Calculated properties

Ir(C2H4)2Cp adsorbed on Ir(111) by rev-vdW-DF2 => nearest-neighbour C_ads–Ir_surf distance 2.12 Å, largest Ir-C bond length inside the adsorbate 2.33 Å, max. C-C bond length (adsorbate) 1.46 Å, Ir–H bond length in the adsorbate 1.82 Å, C–H bond length in the adsorbate 1.24 Å
gaseous [BeEt2]2 by PBE0-D3(BJ) => r_min(Be–C), centre to ligand 1.710 Å, longest Be–C coordination distance at the Be center 1.832 Å, IAO charge on the central Be 1.47 e, Bader charge of the central Be atom 1.67 e, d(M···M), M = central atom 1.965 Å
a free-standing (010) film of 6 cation layers cut from monoclinic (P21/c) HfO2, with 1 NH3 taken up on each face per 26 Å² cell by PBEsol on r2SCAN+rVV10 geometries (remark: not checked against measurements) => surface energy σ (mean of both faces, relative to the crystal and free NH3 at 0 K) 0.9 J m⁻², energy with respect to the bulk monoclinic (P21/c) phase and isolated NH3 at 0 K 258.0 meV per cation, binding energy per adsorbed NH3 relative to the pristine film (negative for favorable binding) -0.883 eV
XeF2 on the OH/H-terminated Si0.5Ge0.5(100) surface (OH on each dimer's Si, H on its Ge, on alternate sides of the row), undissociated, 0.82 molecules/nm² by r2SCAN+rVV10 (remark: not checked against measurements; one random arrangement of the alloy; at best metastable, as a reacted form is lower in r2SCAN+rVV10) => adsorption energy (negative if bound) -0.44 eV
monoclinic ZrO2 in P21/c, Cu on Zr's site, charge 0, spin 1/2, about C1 symmetry, nucleus: O with 2 Zr at 2.08 to 2.11 Å and 1 O at 2.38 Å, with the most spin by hybrid DFT (HSE06) => site-projected net spin of p character (PAW sphere) 0.645 electrons
wurtzite AlN co-doped with In (8.33% of cation sites) and Y (8.33% of cation sites), zero external stress, random alloy modelled by one Al40In4Y4N48 SQS by r2SCAN+rVV10 (remark: this method missed its lab check) => ion-clamped dielectric constant perpendicular to c 4.67, high-frequency dielectric constant parallel to the c axis 4.82
amorphous InGaZnO4 (cooled at 270 K/ps), Zn atom (neighbours O at 2.01, 2.01, 2.06 and 2.06 Å; H at 2.02 Å; nearest metal Ga at 2.83 Å; 1.8 Å from the defect) at an O vacancy holding one H (charge 0; as H on metal; the missing O was bonded to 2 In, 1 Ga and 1 Zn; nearest metals Ga at 1.8 Å, Zn at 1.8 Å, In at 2.3 Å, In at 3.5 Å and In at 3.6 Å) by LAK on r2SCAN geometries (remark: a learned potential made the glass; this form is never the stable one in HSE06) => l = 0 component of the spin population in the atom's PAW augmentation sphere 0.002 electrons, spin-up minus spin-down p occupancy of the atom's PAW sphere 0.001 electrons, d spin density integrated over the atom's PAW sphere 0.004 electrons
interface between bcc Mo(110) and CsCl-structured RhAl(110), bottom-up, matched 4:2 in-plane cells, ≤ 2.9% lattice strain, aligned close-packed directions by r2SCAN + Landauer transport (remark: this method missed its lab check on sharp joins of pure metals; an idealized interface) => ASR (area-specific resistance) 3.97 fΩ m², mean reflection coefficient for electrons arriving from the bottom Mo layer 85.7 %, ⟨R⟩ from the top RhAl side 55.9 %, area-normalized Landauer conductance 0.1783 ×10¹⁵ S/m²